NbRuSb half-Heusler by DFT-r2SCAN => magnetization M 0.00 Bohr magnetons per atom
MnIr3 (0001) (space group P63/mmc) by DFT-r2SCAN => γ_surf 2.33 J/m²
CrSnF7 (space group Cmme) by r2SCAN+U+rVV10 => magnetization M 0.00 Bohr magnetons per atom
ErZrSbO5 (space group P21/c) by DFT-r2SCAN => formation energy from the elements -2.96 eV atom⁻¹
W2CuSn (space group P3) by DFT-r2SCAN => formation energy from the elements 0.07 eV atom⁻¹
Co2Pd5TlAs2 (space group I4/mmm) by DFT-r2SCAN => B_0 128 GPa
KNaTiF6 (space group F-43m) by DFT-r2SCAN => magnetization M 0.00 Bohr magnetons per atom
LaYMgO4 (space group P-3m1) by DFT-r2SCAN => mass per unit volume 5.32 g/cm^3, energy of cohesion 6.46 eV atom⁻¹